| Crystal | Symmetry | Case | Method | Remark | Minimum C-Pt distance [Å] | Offset of the carbon atom from the closest occupied platinum site (perfect-crystal position) [Å] | Separation between the carbon atom and the closest vacant platinum lattice site [Å] |
|---|---|---|---|---|---|---|---|
| platinum (Pt) | #225 | vacancy-trapped carbon, C adjacent to 5 Pt | DFT-r2SCAN | run without spin, though r2SCAN would give the crystal moments | 1.99 | 1.86 | 2.1 |